DFT results

Zr6GaP2 (space group P-62m) by LDA+SOC => mean atomic volume 18 Å^3/atom
LiRuO3 (space group R-3) by PBEsol => formation energy from the elements -1.4 eV/atom
WMo2Te6 (space group C2/m) by r2SCAN+rVV10 => electronic density of states near the Fermi level (within about 0.2 eV) 0.547 states/eV per atom
TiAu2In (space group P4/mmm) by HSE06 (remark: without LO-TO splitting) => highest-frequency Γ mode without LO–TO splitting 222 cm^-1
SrTaNO2 (space group Ima2) by r2SCAN => m_e* 0.48 mₑ
InAlTeSe2 (space group Cm) by rVV10 => theoretical band gap 0.2 eV
Ni2CuAuTe8 (space group C2/m) by r2SCAN+rVV10 => mean atomic volume 24 Å^3/atom
Ni3Sn-type Ti3In, +0.5% (0001) biaxial strain by LDA => electronic density of states near the Fermi level (within about 0.2 eV) 1.053 states/eV per atom
SrNiPb3 (space group I4mm), constrained to the SrNiGe3 lattice by r2SCAN => electronic density of states near the Fermi level (within about 0.2 eV) 0.225 states/eV per atom
FeRu3Al12 (space group Amm2), -0.75% (001) biaxial strain by SevenNet-0 (machine-learned potential) => strain-induced change in total energy 0.663 meV atom⁻¹, average of the two in-plane principal stresses (tension taken as positive) -0.816 GPa
ordered Ga2.5Al1.5N3As (space group Cm) by PET-OMat-S (machine-learned potential) => θ_D from elastic constants 504.0 K
MnPdSeS3 (space group Cm), under uniaxial strain of -0.8% in the [010] direction by r2SCAN+rVV10 => magnetic moment 0.5 μ_B/atom